Calculated properties

Calculations on SrCaVO4 (space group I4mm) (-2.4% uniaxial strain along [001]) with GGA-PBE yield a magnetization M of 0.11 μB/atom.
With r²SCAN+D3(BJ), we obtain for Si2GeN4 (space group P2_1/m) a calculated lowest direct band-gap energy E_dir of 4.349 eV.
Calculations on PdNi3GeSi3 (space group Pm) with PET-OMat-S (machine-learned potential) yield a bulk modulus of 149 GPa.
With PBE+D3, we obtain for Ga8Te3Se3S2 (space group Pm) (+6.75% shear strain between [100] and [010]) an average electron effective mass of 0.13 m0.